[r2SCAN molecular dynamics] (101) face of α-cristobalite SiO2 carrying 2.4 OTMS and 2.4 OH per nm², recoil ejection of OH from the surface, whole OH group kicked along the outward surface normal, 1 O–Si bond to the surface, group's O atom 4.38 Å below the topmost atom, 1.63 nm² cell, 0 K (remark: not checked against measurements): outward kinetic energy left to the OH once it has escaped (estimated after a recoil of 7.402 eV) = 0.23 eV, outward kinetic energy left to the OH once it has escaped (estimated after a recoil of 8.72 eV) = 1.83 eV